Computed values

With rev-vdW-DF2, we obtain for the reaction Ru(dmbd)* → Ru(CH3C(CH2)C(CH2)CH2)* + H* on Ru(10-15) (dmbd: 2,3-dimethylbutadiene) (remark: this method missed its lab check; the barrier may be too low, as DFT didn't follow the whole path) a reaction barrier measured from the adsorbed reactant of 0.38 eV.

With harmonic transition-state theory on optB88-vdW//rev-vdW-DF2, we obtain for MoOF3(ads) → MoOF2(ads) + F(ads) on the Mo(110) surface (remark: the same calculation in rev-vdW-DF2 missed its lab check on barriers) a log10 of the forward rate coefficient in s⁻¹ at 200 °C of 8.3, a log10 of the forward rate coefficient in s⁻¹ at 300 °C of 9.1, a log10 of the forward rate coefficient in s⁻¹ at 400 °C of 9.6 and a log10 of the site-normalized backward rate constant in s⁻¹ at unit coverages, 300 °C of 6.9.